* Ta3Ir4HfBa8O24 (Pm-3m): DFT (r2SCAN) total magnetic moment per atom 0.03 μB/atom